DFT results

r²SCAN run on trigonal Ru6CN2 (No. 149) finished: density of states within about 0.2 eV of the Fermi level = 0.918 states/eV per atom
revPBE+D3(BJ) run on fluorite-type AuGa2 finished: density of states within about 0.2 eV of the Fermi level = 0.305 states/eV per atom, mean Fermi velocity = 11.18 10⁵ m/s
LDA run on rhombohedral Ta2V2C3Si (No. 160) finished: density of states within about 0.2 eV of the Fermi level = 0.573 states/eV per atom
PBEsol run on hexagonal silicon carbide (No. 194) finished: density of states within about 0.2 eV of the Fermi level = 0.123 states/eV per atom, energy relative to the R3m structure = 723.8 meV/atom
PBEsol run on WVS4 (tungsten vanadium sulfide), ultrathin sheet, under an in-plane biaxial strain of -1.5% finished: density of states within about 0.2 eV of the Fermi level = 0.557 states/eV per atom, energy relative to the unstrained cell = 7.353 meV/atom, mean in-plane stress, positive in tension = -2.419 N/m
vdW-DF-cx run on WReO6 (tungsten rhenium oxide), ultrathin sheet finished: density of states within about 0.2 eV of the Fermi level = 0.242 states/eV per atom
revPBE run on rhombohedral GePbC2 (No. 160) finished: density of states within about 0.2 eV of the Fermi level = 0.321 states/eV per atom, mean Fermi velocity = 6.330 10⁵ m/s
LDA run on orthorhombic ordered Ta0.375Nb0.625 (No. 47), constrained to the Ta3Mo5 lattice finished: density of states within about 0.2 eV of the Fermi level = 1.328 states/eV per atom